DFT results

Q: What does HISS give for interstitial O near the interface of amorphous SiO2 on amorphous InGaZnO4 (model 2) (0.4 Å into the amorphous SiO2 from interface 2, bonded to 2 O at charge +2, bonded to 1 Si + 2 Zn at charge -2) (remark: one site in one model; shallow levels aren't counted; includes a wider rearrangement of the stack; the defect moves or rebonds away from this site)?
A: The stable charge with the Fermi level at the VBM of amorphous InGaZnO4 is 2 e and the stable charge with the Fermi level at the CBM of amorphous InGaZnO4 is -2 e.